Computed values

Si dangling bond (backed by two Si and one O) with P in place of the Si near the interface of HfO2/SiO2 on Si(001), 0.5 Å above the lower Si(001)/SiO₂ interface, in the Si, interface 4 by HSE06 (remark: one site in one model; not checked against measurements) => passivation reaction energy (negative if exothermic) exchanging atoms with black P and Si (Fermi level at mid-gap of Si) -0.43 eV
Si dangling bond (backed by one Ge, one O and one Si) with P in place of the Si near the interface of HfO2/SiO2 on Si0.5Ge0.5(001) strained to Si, d = 0.6 Å into Si₀.₅Ge₀.₅, measured from interface 1 (SiO₂ on the upper (001) face of Si₀.₅Ge₀.₅) by HSE06 (remark: one site in one model; not checked against measurements) => passivation reaction energy (negative if exothermic) exchanging atoms with black P and Si (Fermi level at mid-gap of Si0.5Ge0.5) -0.30 eV